Calculated properties

RPBE//rev-vdW-DF2 predicts that the reaction Ni(CH3N(CH2)CH2CH(CH3)O)(dmap)* → Ni(dmap)* + CH3N(CH2)CH2CH(CH3)O* on Ni-terminated δ-Ni2Si(100) (axes b < a < c) (dmap: 1-dimethylamino-2-propoxide) (remark: the saddle has no imaginary mode on a rigid slab) has an ETS − EIS, with the adsorbed reactant as initial state of 0.45 eV.

r2SCAN + transition-state theory gives an O vacancy in amorphous In-Ga-Zn oxide (In:Ga:Zn = 10:1:1) (177-atom sample no. 6) (remark: a learned potential made the glass; not checked against measurements; corrected for the glass's own relaxation) an Ea from an Arrhenius fit of the defect diffusivity over 100–400 °C, charge state +2 of 1.05 eV and a lg(D0 / cm² s⁻¹), charge state +2, Arrhenius fit over 100–400 °C of -0.9.

HSE06 predicts that the oxygen–arsenic complex (O_i–As_Si) in Si (silicon) (energetically preferred configuration in each charge state) has a lowest principal elastic dipole moment at charge +1 and EF = Ev (positive sign: defect expands the lattice) of 3.6 eV, an intermediate principal double-force moment of the defect (elastic dipole, positive = expansive), charge +1, Fermi level at the top of the valence band of 3.9 eV and a highest principal component of the elastic dipole tensor, P_max (charge state +1, Fermi level at the valence band maximum, positive for expansion of the host) of 18.6 eV.

r2SCAN+rVV10 gives C2H2 on clean Cu(111) (non-dissociative adsorption, θ = 1.14 nm⁻²) a shortest adsorbate–surface C–Cu distance of 2.02 Å, a largest change in d(C–C) from the free to the adsorbed molecule of 0.175 Å and a largest change in d(C–H) from the free to the adsorbed molecule of 0.029 Å.

PBE0-D3(BJ)/SMD//B3LYP-D4 gives the aqueous reaction Si(OH)3-NHSiH3 + HF + H3PO4 (Si–N cleavage, silicon nitride cluster model) (3 extra explicit H2O, [preassociated etchant] = 1 M, associative mechanism) (remark: this method missed its lab check; in ωB97M-V/SMD it lies below a neighboring minimum, so is no barrier from that side) a Gibbs energy of the Si–N cleavage transition state (TS2) at 25 °C measured from the reactants at infinite separation of -4.0 kJ/mol.

r2SCAN molecular dynamics predicts that a knocked-on nitrogen atom in AlN (aluminum nitride) (P6_3mc) (wurtzite, coordinated by 4 Al, 192-atom supercell at 0 K, recoil direction about 3° from [10-10] and 59° from the direction to a bonded neighbor, impact parameter 0.5 Å with the Al atom 3.6 Å ahead) (remark: not checked against measurements; from the kinematics of one head-on collision with a free atom) has a minimum xenon ion kinetic energy to reach the recoil threshold for any stable defect of 43.1 eV and a threshold electron energy for any lasting knock-on damage of 88.1 keV.

r2SCAN gives Rh on Ti's site in TiSi2 (Fddd) a net Bader charge of rhodium of -0.77 e, a magnetic moment on the Rh atom of 0.0 Bohr magnetons, a V_rel of -4.1 Å^3, a shortest Rh-Si interatomic distance of 2.54 Å and a shortest Rh-Ti interatomic distance of 3.21 Å.

PBE0-D3(BJ)//ωB97X-D3(BJ) gives the vapor-phase oxidative addition (OA) step Ir(CH2CHCH2)(CO)3 + NH3 → IrH(CH2CHCH2)(NH2)(CO)3 (remark: the same calculation in ωB97M-V missed its lab check on transition metals' reaction enthalpies) a ΔH of reaction at 298 K of 100.5 kJ/mol.

LAK + Boltzmann transport with a constant mean free path predicts that LaNi2Sn2 (I4/mmm) (r2SCAN structure) (remark: the same calculation in r2SCAN missed its lab check) has an apparent Hall density at T = 295 K based on the magnitude of the average RH of 3.70 ×10²² cm⁻³ and a Hall-effect mobility at 295 K per nm of carrier mean free path of 1.37 cm2/V·s.

r2SCAN predicts that S on Si's site in zinc-blende SiGe (F-43m) (an ordered alloy, charge 0) (remark: such values missed their lab check; one k-point can split like atoms by about 0.3 eV) has an average initial-state Ge 2p core-level shift (CLS, binding-energy scale) from pristine bulk for 2 atoms in the shell 2.5 Å from the defect center, lower in value of the shell's 2 environments of 0.35 eV, an initial-state Ge 2p core-level shift (CLS, binding-energy scale) from pristine bulk for one atom in the shell 2.5 Å from the defect center, higher in value of the shell's 2 site classes of 0.59 eV and an initial-state chemical shift of the germanium 2p binding energy for one atom 2.6 Å from the centre of the defect, referenced to the perfect lattice of 0.34 eV.

ωB97M-V//ωB97X-D3(BJ) predicts that the gas-phase reaction of Sb(CF3) with a free electron to produce Sb and the CF3⁻ anion (remark: not checked against measurements) has a 0 K thermochemical limit for the reaction of 0.30 eV.

PBEsol gives the band of the bend of OH bonded to Ge (the lower in wavenumber of 2 such; one mode per cell) at the reacting site after the step O-H* + HfCl4 → O-HfCl3* + HCl on 2×1-reconstructed (100) face of germanium with each row consisting of identically oriented OH–Ge–Ge–H dimers (supercell cross-section 1.3 nm²) (remark: not checked against measurements; the product may have lower forms) an IR intensity per cell from the dynamic dipole normal to the surface of 16 km/mol.

PBEsol gives the band of the symmetric Si-Cl stretch of Cl bonded to Si (mixed with the motion of the slab's own bonds; skeletal bend at Si bonded to three Cl and O; one mode per cell) at the reacting site after the step O-H* + Si(nPr)Cl3 → O-SiCl3* + C3H8 on Q³ α-cristobalite SiO2(101) surface (4.9 SiOH nm⁻²) (supercell cross-section 1.6 nm²) (remark: not checked against measurements; the product may have lower forms; less sure, as it couples to atoms that were held) an IR intensity per cell from the dynamic dipole normal to the surface of 18 km/mol.

r2SCAN+rVV10 predicts that the amorphous phase of Na2Si2O5 (remark: a learned potential made the glass) has a mass per unit volume of 2.49 g/cm³.

PBE0-D3(BJ)//ωB97X-D3(BJ) gives the gas-phase dissociative electron attachment e⁻ + RuF2 → RuF + F⁻ (remark: not checked against measurements) a 0 K thermochemical limit for the reaction of 1.93 eV.

PBEsol + transition-state theory with r2SCAN vibrations predicts that Cu3Al (Pmmn) (0.2 at.% off stoichiometry on the Cu-rich side, lattice constants a < b) (remark: the same calculation in r2SCAN missed its lab check on diffusion in compounds; leaves out a mechanism that could be faster; a lower path may exist) has an Ea(Al, ∥ c, 300 °C) for net transport, non-tracer of 2.59 eV, a log₁₀(Dc / cm² s⁻¹) for net Al transport at 100 °C (non-tracer) of -33.3, a log₁₀(Dc / cm² s⁻¹) for net Al transport at 300 °C (non-tracer) of -22.7 and a log₁₀(Dc / cm² s⁻¹) for net Al transport at 400 °C (non-tracer) of -19.2.

PBEsol with a finer k-mesh on r2SCAN+rVV10 geometries gives a shorted metal-ferroelectric-metal structure of Pca2_1 Hf0.5Zr0.5O2(111) with Ru(0001) as top and bottom electrodes (6 cation planes thick, ordered alloy, hcp Ru strained to fit the film, abrupt single-domain model, polarization counted from cubic fluorite, polarized from bottom to top, with one added H atom just above cation plane 5 from the bottom (by its place in the cubic fluorite), one per 45 Å², neutral cell) (remark: not checked against measurements) a formation energy of the added H (relative to H2 at 0 K, uncorrected) of 0.37 eV.

HSE06 predicts that Pt on Mo's site in free-standing monolayer 2H-MoTe2 has a stable charge state at midgap Fermi level of 0.00 e, a most positive stable charge state of 1 e and a lowest accessible stable charge state q of -1 e.

LAK on r2SCAN geometries predicts that a Ga atom (bonded to 4 O; 2.10 Å from the defect) at an O vacancy (charge +2; the missing O was bonded to 4 Ga; nearest metals Ga at 2.1 Å, Ga at 2.1 Å, Ga at 2.1 Å, Ga at 2.2 Å and Ga at 3.3 Å) in non-crystalline In-Ga oxide of metal composition In:Ga = 1:2 (remark: such values missed their lab check; a learned potential made the glass; the sign means little, as η is near 1) has a ⁷¹Ga quadrupole coupling constant (C_Q) of 37.8 MHz.

scalar-relativistic MP2 predicts that a free pair of neutral oxygen and lanthanum atoms (lowest state found, classical two-body scattering using the repulsive portion of V(R), COM collision energy) (remark: not checked against measurements; less sure, as one determinant describes the pair poorly; the basis may hold a barely bound electron too tightly) has a transport cross-section σtr at E = 3000 eV of 0.431 Å².

RPBE//rev-vdW-DF2 gives Ni(CH2CHCH2)Cp adsorbed on Ni/Si-terminated NiSi(111) precovered with 13.0 Si per nm² (1.16 nm² cell) (remark: the same calculation in rev-vdW-DF2 missed its lab check on clean surfaces; it binds differently on the clean surface) a coverage-induced change in adsorption energy from the clean surface (positive if weaker) of 0.92 eV.

rev-vdW-DF2 on r2SCAN+rVV10 geometries predicts that single V atom on freestanding 1H-MoS2 monolayer with two adjacent S column vacancies (four S atoms missing) (remark: the same calculation in r2SCAN+rVV10 missed its lab check) has an E_ads at the most favorable site, referenced to the isolated atom, positive for binding of 5.10 eV, a relative energy of the permeation transition state (reference: isolated atom) of -3.32 eV, a most favorable site energy, adatom on the perfect sheet as reference of -2.44 eV and an energy relative to an adatom on the pristine sheet at the transition state for passing through of -0.66 eV.

HSE06 on r2SCAN+rVV10 geometries gives Si dopant on the Al sublattice at the (11-20)-plane 180° domain wall in wurtzite AlN (armchair-oriented inversion boundary, net defect charge +1 e, 107 Å² of interface per defect) (remark: not checked against measurements; uncorrected for its images' field, which can attract the wall) a binding energy between defect and domain wall, Eb > 0 for attraction of 0.038 eV and a magnitude of the defect energy difference between the two domains of 0.000 eV.

PBEsol ΔSCF on r2SCAN+rVV10 geometries predicts that a C atom (bonded to 3 H and C) of intact adsorbed BuOH on amorphous Al2O3 with 7.2 OH per nm² (coverage 0.90 per nm²) (remark: not checked against measurements; one small patch, and a learned potential made the glass; the surface is metastable, as it has a lower form) has a core-level C 1s binding-energy shift (relative to C bonded to 3 H and C in gaseous BuOH) of -0.41 eV.

scalar-relativistic LDA predicts that a free pair of neutral germanium and strontium atoms (lowest-lying state found, central collision (b = 0), energy in the centre-of-mass frame) (remark: not checked against measurements) has a minimum approach distance at an energy of 1000 eV of 0.612 Å and a minimum approach distance at an energy of 3000 eV of 0.4291 Å.

r2SCAN+SOC predicts that Nb3Be2 (P4/mbm) (remark: not checked against measurements) has a specific Sharvin conductance, (001) plane of 0.890 ×10¹⁵ S/m², a specific Sharvin conductance, (100) plane of 0.733 ×10¹⁵ S/m², a specific Sharvin conductance, (110) plane of 0.679 ×10¹⁵ S/m², a specific Sharvin conductance, (101) plane of 0.875 ×10¹⁵ S/m², a specific Sharvin conductance, (111) plane of 0.852 ×10¹⁵ S/m² and an orientation-averaged ballistic conductance per unit area of 0.789 ×10¹⁵ S/m².

PBE0-D3(BJ)//ωB97X-D3(BJ) gives dissociative electron attachment to gas-phase FeCl2(CO)2 producing FeCl2(CO)⁻ and CO (remark: not checked against measurements) a 0 K thermochemical limit for the reaction of -1.84 eV.

ωB97X-D3(BJ) predicts that gaseous Os(OH)⁺ (quintet, cation of: hydroxoosmium) has a harmonic vibrational frequency of mode 1 of 3 (ascending order) of 696 cm-1, a harmonic vibrational frequency of mode 2 of 3 (ascending order) of 793 cm-1 and a harmonic vibrational frequency of mode 3 of 3 (ascending order) of 3747 cm-1.

RPA@PBEsol//r2SCAN+rVV10 gives NH3 adsorbed on fluorinated bixbyite In2O3(111), with 3.4 bridging F per nm² (coverage 0.56 per nm², intact) (remark: not checked against measurements) a binding energy to the surface (negative if bound) of -1.19 eV.

harmonic transition-state theory on r2SCAN+rVV10//rev-vdW-DF2 gives CNC(CH2)NC(ads) → CH2CNC(ads) + CN(ads) on mixed-terminated (Co/Si) CoSi(100) (remark: the same calculation in rev-vdW-DF2 missed its lab check on barriers; the slab's lower magnetic state isn't used) a base-10 logarithm of the forward reaction rate constant in s⁻¹ at 200 °C of 1.3, a base-10 logarithm of the forward reaction rate constant in s⁻¹ at 300 °C of 3.2, a base-10 logarithm of the forward reaction rate constant in s⁻¹ at 400 °C of 4.5 and a lg(k_rev/s⁻¹) at 300 °C, site-normalised, unit coverages of 0.9.

r2SCAN+rVV10 predicts that polar Pca2₁ orthorhombic HfO2 ((011) film, ε_biax = -3%, homogeneous ferroelectric switching, layer-swapping path (polar to spacer, spacer to polar)) (remark: this method missed its lab check; real films switch at far lower fields) has an intrinsic Ec from the steepest slope of the path (forward) of 17.5 MV/cm and an Ec,int from the path's maximum slope, backward direction of 17.3 MV/cm.

rev-vdW-DF2 gives the reaction CH2C(CH2)NH* → CH2C(CH2)N* + H* on Si-terminated NiSi2(111) a dTS(N-H), breaking bond of 1.66 Å, a ν_imag of the transition state (magnitude, slab frozen) of 1073 cm-1, a net Bader charge on the adsorbate in the activated complex of -1.77 e and a zero-point energy correction to the forward activation energy of -0.21 eV.